| formula | space group | case | theory | remark | result | experiment |
|---|---|---|---|---|---|---|
| α-Sc | - | (0001) slab, 20.6-Å-thick slab | DFT-LDA | - | electronic density of states near the Fermi level (within about 0.2 eV) 2.362 states/eV per atom | - |
| Ba3Al2Si2 (barium aluminum silicide) | Immm, No. 71 | (100) slab, 4.3-Å-thick slab | MACE-MPA-0 (machine-learned potential) | - | surface energy σ 0.6 J/m² | - |
| alpha-cristobalite SiO2 | P4_32_12, No. 96 | (100) slab, 7.5-Å-thick slab | PBE+D3(BJ) | - | calculated band-gap energy 5.7 eV | bulk SiO2 (phase not stated): band gap = 9.0 eV (300 K) |
| Ga4AlAs4Sb | Cm | (010) surface, 8.2 Å film | GGA-PBE | - | electron affinity χ 3.8 eV | - |
| TaWS3Te | P3m1, No. 156 | neutral tungsten self-interstitial, 24-atom supercell | r2SCAN+rVV10 | - | electronic density of states near the Fermi level (within about 0.4 eV) 0.350 states/eV per atom | - |
| GeSe2 | I-42d, No. 122 | - | GGA-PBEsol | doubtful: it includes the strain energy of another functional's geometry | ΔEf -0.2 eV per atom | GeSe2 (phase not stated): formation enthalpy = -93.2 kJ/mol (298.15 K) |
| NaAu2CdGe2 (sodium gold cadmium germanide) | Imm2, No. 44 | (100) slab, 6.4-Å-thick slab | GGA-PBE | - | workfunction 3.9 eV | - |
| HfFeGe (hafnium iron germanide) | P-62m, No. 189 | (10-10) slab, 11.2-Å-thick slab | CHGNet 0.3.0 (machine-learned potential) | - | surface energy σ 1.4 J/m² | - |
| Ge3Si | R3m | (11-20) surface, 9.8 Å film, hydrogen-capped | PBE+D3 | - | ionization potential 4.3 eV | - |
| cubic CdSe | F-43m, No. 216 | - | HSE06@PBE | - | calculated largest gap near EF 1.312 eV; calculated energy separation between the highest filled and lowest empty states 1.312 eV | band gap = 1.7 eV (zincblende, 300 K) |
| MoTaS2Se2 | P-6m2, No. 187 | iodine dopant on a sulfur site, on 1 of 8 sublattice sites | PBE+D3(BJ) | - | electronic density of states near the Fermi level (within about 0.4 eV) 0.278 states/eV per atom | - |
| RuCoGeSi | P21 | (100) surface, 9.2 Å film | SevenNet-l3i5 (machine-learned potential) | - | surface energy σ 1.7 J/m² | - |
| Zr2Si3Ge5 | I-4m2 | - | MACE-MPA-0 (machine-learned potential) | doubtful: it relaxed to a cell whose proportions differ from the given one's by over 8% | highest zone-center phonon frequency of the computed cell 322.6 cm-1 | - |
| Fe2Pt3Ni3 | P4mm | Cu substituting for Ni (next to 4 Fe, 4 Ni and 4 Pt), 16.7% Cu | GGA-PBE | - | a-axis length 3.818 Å; lattice parameter c 7.269 Å; avg. dopant–NN distance (12 neighbors) 2.630 Å; per-atom volume change ΔV/V0 0.633 % | - |
| intermetallic Na3Bi | Fm-3m, No. 225 | - | PBEsol+D3(BJ) | doubtful: it includes the strain energy of another functional's geometry | ΔEf -0.4 eV per atom | Na3Bi (hexagonal, P63/mmc): formation enthalpy = -45.5 kcal/mol (298 K) |
| Ge2STe | Cm | (010) surface, 6.0 Å film | HSE06@PBE | - | calculated band-gap energy 1.2 eV | - |
| HfSiO4 | F-43m, No. 216 | (110) slab, 8.7-Å-thick slab | RPBE | - | calculated band-gap energy 0.7 eV | bulk HfSiO4 (amorphous): band gap = 6.0 eV |
| Si2CGe | P3m1, No. 156 | neutral fluorine interstitial defect, 36-atom cell, chemical potentials of the pure elements | GGA-PBE | doubtful: it includes the strain energy of another functional's geometry | defect formation energy -2.4 eV | - |
| Cu | - | (001)-oriented film, thickness ≈ 11 Å, Ir substituted for the outermost Cu | optB86b-vdW | - | workfunction 5.9 eV | - |
| MoTi | Pm-3m | - | GGA-PBEsol | - | a-axis length 3.125 Å | - |
| NaCdP (sodium cadmium phosphide) | P6_3mc, No. 186 | - | LAK | - | calculated largest gap near EF 0.821 eV; calculated energy separation between the highest filled and lowest empty states 0.821 eV | - |
| IrNiGe2 (iridium nickel germanide) | Pmn2_1, No. 31 | (100) slab, 3.6-Å-thick slab | GGA-PBE | - | workfunction 4.7 eV | - |
| zinc-blende SiGe | - | (110) slab, H-terminated 7.9 Å slab | PW91+SOC | - | electron affinity χ 3.4 eV | - |
| PbSb2O6-type CaSb2O6 | - | nitrogen dopant on an oxygen site, doped with 16.7% nitrogen | WC | - | calculated energy separation between the highest filled and lowest empty states 0.967 eV | - |
| Na4Mg4Sb3P | Cm, No. 8 | neutral sodium monovacancy (site 4 of 4), 48-atom cell, chemical potentials of the pure elements | r²SCAN | - | defect formation energy 1.9 eV | - |
| CsKGe2I6 | R3m, No. 160 | - | HSE06@PBE | - | calculated band-gap energy 1.5 eV | - |
| TiPd2Te4Se2 | P3m1 | Cl substituting for Te (site 1 of 4), 1 in 16 | rev-vdW-DF2 | - | electronic density of states near the Fermi level (within about 0.4 eV) 0.536 states/eV per atom | - |
| orthorhombic CrI2 | - | nanosheet, 4-layer slab | PBE+D3(BJ) | - | net spin moment 1.3 μ_B/atom | - |
| B6P5N | P31m, No. 157 | - | GFN1-xTB (tight binding) | - | calculated band-gap energy 2.4 eV | - |
| intermetallic Ir5CoAl6 | Cmmm, No. 65 | - | GGA-PBE | - | ΔEf -0.9 eV per atom | - |
| 8H-SiC | - | phosphorus dopant on a carbon site (site 2 of 4), doped with 3.12% phosphorus | r²SCAN | - | a-axis length 3.097 Å; lattice parameter c 20.27 Å; avg. dopant–NN distance (4 neighbors) 2.147 Å; per-atom volume change ΔV/V0 1.867 % | - |
| Ti2AlSi2Ge | C2, No. 5 | - | PW91 | - | mean atomic volume 15 Å³/atom | - |